DFT results

cubic SiN2 (space group Pa-3) was studied in r²SCAN, of the electrons alone, where its refractive index equals 2.281 and its birefringence equals 0.000.
rhombohedral Na2ZrTeO6 (space group R-3) was studied in r²SCAN, of the electrons alone, at long wavelengths, where its refractive index equals 1.946 and its birefringence equals 0.005.
Within r²SCAN, of the electrons alone, at long wavelengths, LiScTe2 (space group I41/amd) is found to have a refractive index of 3.166 and a birefringence of 0.091.
CsGaO2 (space group I-42d) was studied in r²SCAN, of the electrons alone, at long wavelengths, where its refractive index equals 1.825 and its birefringence equals 0.018.
orthorhombic Cs2BrClF2 (space group Cmmm) was studied in r²SCAN, of the electrons alone, at long wavelengths, where its refractive index equals 1.641 and its birefringence equals 0.403.
Within r²SCAN, of the electrons alone, at long wavelengths, Rb2Li3GaO4 (space group Ibam) is found to have a refractive index of 1.701 and a birefringence of 0.001.
Within r²SCAN, of the electrons alone, at long wavelengths, cubic TlAlO2 (space group Fd-3m) is found to have a refractive index of 2.210 and a birefringence of 0.000.
Within r²SCAN, of the electrons alone, KCuS (space group Pnma) is found to have a refractive index of 1.921 and a birefringence of 0.530.
Within r²SCAN, of the electrons alone, at long wavelengths, alpha-gallium(III) nitride is found to have a refractive index of 2.329 and a birefringence of 0.034. Experimentally, GaN (P63mc) has a refractive index of 2.3 (wurtzite, at 1550 nm).
NaGe2N3 (space group Cmc21) was studied in r²SCAN, of the electrons alone, at long wavelengths, where its refractive index equals 2.162 and its birefringence equals 0.088.
Within r²SCAN, of the electrons alone, at long wavelengths, orthorhombic K2NiP2 (space group Cmcm) is found to have a refractive index of 2.697 and a birefringence of 0.915.
Within r²SCAN, of the electrons alone, at long wavelengths, Na2TiO3 (space group C2/m) is found to have a refractive index of 1.896 and a birefringence of 0.361.
Within r²SCAN, of the electrons alone, at long wavelengths, orthorhombic Ag2TaVO6 (space group Pmc21) is found to have a refractive index of 2.472 and a birefringence of 0.276.
Within r²SCAN, of the electrons alone, at long wavelengths, trigonal Cs14Zr7AsF39 (space group P3) is found to have a refractive index of 1.598 and a birefringence of 0.169.
triclinic YAl2AsSe6 (space group P1) was studied in r²SCAN, of the electrons alone, at long wavelengths, where its refractive index equals 2.606 and its birefringence equals 0.400.
NaScZr2N4 (space group R-3m) was studied in r²SCAN, of the electrons alone, at long wavelengths, where its refractive index equals 2.763 and its birefringence equals 0.664.
trigonal SrCd2As2 (space group P-3m1) was studied in r²SCAN, of the electrons alone, at long wavelengths, where its refractive index equals 3.370 and its birefringence equals 0.243.
NaMgBN2 (space group P4/nmm) was studied in r²SCAN, of the electrons alone, at long wavelengths, where its refractive index equals 1.690 and its birefringence equals 0.162.
LaThTaO6 (space group P-62c) was studied in r²SCAN, of the electrons alone, at long wavelengths, where its refractive index equals 2.076 and its birefringence equals 0.017.
Within r²SCAN, of the electrons alone, at long wavelengths, orthorhombic LaTaON2 (lanthanum tantalum oxynitride) (space group I212121) is found to have a refractive index of 3.062 and a birefringence of 0.299.
Within r²SCAN, of the electrons alone, at long wavelengths, trigonal KNaSO4 (space group P3) is found to have a refractive index of 1.501 and a birefringence of 0.007. In the lab, KNaSO4 (phase not stated) shows a refractive index of 1.49 (at 589 nm, in the basal plane).
orthorhombic CuAuS (space group Cmme) was studied in r²SCAN, of the electrons alone, where its refractive index equals 2.635 and its birefringence equals 0.192.
rhombohedral LiPbCl3 (space group R3c) was studied in r²SCAN, of the electrons alone, at long wavelengths, where its refractive index equals 1.920 and its birefringence equals 0.029.
monoclinic WOBr3 (tungsten oxytribromide) (space group C2/m) was studied in r²SCAN, of the electrons alone, at long wavelengths, where its refractive index equals 2.370 and its birefringence equals 0.572.